Zr2Pt3Si4 (space group Cmce), (110) surface, 7.6 Å film by DFT (PBEsol) -> computed E_gap 0.00 eV